DFT results

GGA-PBEsol run on Pd6NiAg (space group P4/mmm), point defect V(Ag)^0, 32-site supercell, all Δμ = 0 relative to the elemental phases finished: E_f = 1.53 eV
r²SCAN run on MgZn5S3Te3 (space group P3m1), point defect V(Zn)^0 (site 2 of 5), 36-site supercell, all Δμ = 0 relative to the elemental phases finished: E_f = 2.27 eV
HSE06 run on La2Pt3NiSi4 (space group P-4m2), point defect V(Pt)^0 (4-fold site), 30-site supercell, all Δμ = 0 relative to the elemental phases (remark: doubtful: it includes the strain energy of another functional's geometry) finished: E_f = 2.96 eV
rev-vdW-DF2 run on Y4PtGa3 (space group P1), point defect Pt(i)^0, 32-site supercell, all Δμ = 0 relative to the elemental phases (remark: doubtful: it includes the strain energy of another functional's geometry) finished: E_f = -0.01 eV